According to r²SCAN+rVV10, Pb6S5 (C2/m) has an energy of formation of -0.5 eV/atom.
According to r2SCAN meta-GGA, B15H2SrY2 (I4/mmm, #139) has an energy of formation of -0.5 eV/atom.
At the HSE06 hybrid DFT level, lithium zinc indium telluride (LiZn2InTe4) (I-42m, #121) shows an energy of formation of -0.7 eV/atom.
At the r2SCAN meta-GGA level, ZnIn4Se5 (P-3m1) shows an energy of formation of -0.7 eV/atom.
At the DFT (PBEsol) level, zirconium gold boride (Zr4Au2B) (Fd-3m, #227) shows an energy of formation of -0.5 eV/atom.
At the r2SCAN meta-GGA level, SrCdO2 (Pnma) shows an energy of formation of -2.1 eV/atom.
At the r²SCAN+rVV10 level, Sb2Te (P-3m1, #164) shows an energy of formation of 0.0 eV/atom.
At the r²SCAN+rVV10 level, oxygen difluoride (Aea2, #41) shows an energy of formation of 0.0 eV/atom.
At the r²SCANh level, cadmium gallium niobium oxide (Cd2GaNbO6) (P21/c, #14) shows an energy of formation of -2.1 eV/atom.
At the HSE06 hybrid DFT level, AlTaSiO6 (P42nm) shows an energy of formation of -2.9 eV/atom.
At the r2SCAN meta-GGA level, intermetallic Ta3Ru (P4/mmm, #123) shows an energy of formation of -0.3 eV/atom.
According to r2SCAN meta-GGA, rhodium germanide (RhGe2) (Fm-3m, #225) has an energy of formation of -0.3 eV/atom.
According to HSE06 hybrid DFT, MgO2 (Pa-3) has an energy of formation of -1.7 eV/atom. Measurements on it find a formation enthalpy of -148.9 kcal/mol (298 K).
According to HSE06 hybrid DFT, K2Pd3Te4 (P4/nmm) has an energy of formation of -0.7 eV/atom.
At the r²SCAN+rVV10 level, ReOsGaGe2 (I4mm) shows an energy of formation of 0.1 eV/atom.
At the DFT-LDA level, As7Mg2NaSi4 (P21, #4) shows an energy of formation of -0.2 eV/atom.
At the r²SCAN+rVV10 level, mercury indium sulfide (I-4, #82) shows an energy of formation of -0.6 eV/atom.
According to r²SCAN+rVV10, Ca8YBiS4F14 (P4mm) has an energy of formation of -3.6 eV/atom.
At the HSEsol level, B4Se4Si (I-4, #82) shows an energy of formation of -0.1 eV/atom.
At the r²SCAN+U level, GeNiO3 (Pbca, #61) shows an energy of formation of -1.6 eV/atom.
At the r²SCAN+rVV10 level, mercury beryllium telluride (HgBeTe2) (I-42d, #122) shows an energy of formation of -0.3 eV/atom.
At the DFT (PBEsol) level, intermetallic LaAg8Ga4 (I4/mcm, #140) shows an energy of formation of -0.2 eV/atom.
At the r2SCAN meta-GGA level, tristrontium silicate (P4/ncc, #130) shows an energy of formation of -3.2 eV/atom.
According to HSE06 hybrid DFT, Na12Li4Al4GeTe12 (I23) has an energy of formation of -0.9 eV/atom.